- Zr5Bi2 (C2/c): DFT (r2SCAN) interband imaginary permittivity ε″ at 3 eV 18, interband imaginary permittivity ε″ at 5 eV 11
- ScPtSn (P-62m): DFT (r2SCAN) interband imaginary permittivity ε″ at 0.5 eV 0.83, interband imaginary permittivity ε″ at 0.75 eV 5.9, interband imaginary permittivity ε″ at 1 eV 20, interband imaginary permittivity ε″ at 1.25 eV 25, interband imaginary permittivity ε″ at 1.5 eV 27, interband imaginary permittivity ε″ at 2 eV 20
- In3PtMg3Ge2 (P-62m, no. 189): DFT (r2SCAN) interband imaginary permittivity ε″ at 0.5 eV 3.9, interband imaginary permittivity ε″ at 0.75 eV 12, interband imaginary permittivity ε″ at 1 eV 30, interband imaginary permittivity ε″ at 1.25 eV 35, interband imaginary permittivity ε″ at 1.5 eV 35, interband imaginary permittivity ε″ at 2 eV 34
- Cu4La3Si4 (Immm, no. 71): DFT (r2SCAN) interband imaginary permittivity ε″ at 3 eV 12, interband imaginary permittivity ε″ at 5 eV 8.2
- La5Ni2Ge5 (C2/m): DFT (r2SCAN) interband imaginary permittivity ε″ at 3 eV 13, interband imaginary permittivity ε″ at 5 eV 8.3
- Al4ZrLa (F-43m, no. 216): DFT (r2SCAN) interband imaginary permittivity ε″ at 0.5 eV 64, interband imaginary permittivity ε″ at 0.75 eV 39, interband imaginary permittivity ε″ at 1 eV 32, interband imaginary permittivity ε″ at 1.25 eV 34, interband imaginary permittivity ε″ at 1.5 eV 40, interband imaginary permittivity ε″ at 2 eV 33
- Al3Cu2NiHf2Y (Amm2, no. 38): DFT (r2SCAN) interband imaginary permittivity ε″ at 0.5 eV 68, interband imaginary permittivity ε″ at 0.75 eV 44, interband imaginary permittivity ε″ at 1 eV 31, interband imaginary permittivity ε″ at 1.25 eV 23, interband imaginary permittivity ε″ at 1.5 eV 23, interband imaginary permittivity ε″ at 2 eV 20
- Hf3GeCN (P-3m1, no. 164): DFT (r2SCAN) interband imaginary permittivity ε″ at 0.5 eV 61, interband imaginary permittivity ε″ at 0.75 eV 52, interband imaginary permittivity ε″ at 1 eV 40, interband imaginary permittivity ε″ at 1.25 eV 34, interband imaginary permittivity ε″ at 1.5 eV 31, interband imaginary permittivity ε″ at 2 eV 21
- Pd9ZrY2 (P4/mmm, no. 123): DFT (r2SCAN) interband imaginary permittivity ε″ at 3 eV 21, interband imaginary permittivity ε″ at 5 eV 9.5
- Pt8SiB2 (C2/m): DFT (r2SCAN) interband imaginary permittivity ε″ at 0.5 eV 107, interband imaginary permittivity ε″ at 0.75 eV 58, interband imaginary permittivity ε″ at 1 eV 37, interband imaginary permittivity ε″ at 1.25 eV 29, interband imaginary permittivity ε″ at 1.5 eV 22, interband imaginary permittivity ε″ at 2 eV 21
- Ru2Y3Si3 (Cmcm, no. 63): DFT (r2SCAN) interband imaginary permittivity ε″ at 3 eV 13, interband imaginary permittivity ε″ at 5 eV 8.2
- Sn3Au2Ca3 (Cmcm, no. 63): DFT (r2SCAN) interband imaginary permittivity ε″ at 0.5 eV 22, interband imaginary permittivity ε″ at 0.75 eV 20, interband imaginary permittivity ε″ at 1 eV 18, interband imaginary permittivity ε″ at 1.25 eV 16, interband imaginary permittivity ε″ at 1.5 eV 16, interband imaginary permittivity ε″ at 2 eV 20
- Mn4AuAlC2 (P-6m2): DFT (r2SCAN) interband imaginary permittivity ε″ at 0.5 eV 59, interband imaginary permittivity ε″ at 0.75 eV 68, interband imaginary permittivity ε″ at 1 eV 43, interband imaginary permittivity ε″ at 1.25 eV 32, interband imaginary permittivity ε″ at 1.5 eV 27, interband imaginary permittivity ε″ at 2 eV 24
- Y8As3PTe4 (R-3m): r2SCAN+rVV10 interband imaginary permittivity ε″ at 0.5 eV 9.9, interband imaginary permittivity ε″ at 0.75 eV 3.9, interband imaginary permittivity ε″ at 1 eV 2.0, interband imaginary permittivity ε″ at 1.25 eV 2.4, interband imaginary permittivity ε″ at 1.5 eV 6.9, interband imaginary permittivity ε″ at 2 eV 4.1
- Zn13Sr (Fm-3c, no. 226): DFT (r2SCAN) interband imaginary permittivity ε″ at 3 eV 20, interband imaginary permittivity ε″ at 5 eV 3.4
- ZrCuKTe2S (Cmcm, no. 63): r2SCAN+rVV10 interband imaginary permittivity ε″ at 0.5 eV 12, interband imaginary permittivity ε″ at 0.75 eV 6.8, interband imaginary permittivity ε″ at 1 eV 3.5, interband imaginary permittivity ε″ at 1.25 eV 3.9, interband imaginary permittivity ε″ at 1.5 eV 3.6, interband imaginary permittivity ε″ at 2 eV 8.5